Computed values

Within LDA, a neutral H interstitial defect (H(i)) in SnTaS4 (P-3m1) (vs. pure elements, 24 atoms/cell) (remark: doubtful: it includes the strain energy of another functional's geometry) is found to have a formation energy of 0.3 eV.